monoclinic GaV₂Te₄ (C2/m, monoclinic) was studied in r²SCAN+rVV10, where its single-crystal elastic constant C46 equals -0.3 GPa.
Within DFT (r2SCAN), the 119Sn Mössbauer effect in monoclinic Ni₂IrSn₄ (C2/m, monoclinic) is found to have a ⟨δ⟩ relative to CaSnO₃ or SnO₂ of 1.88 mm/s.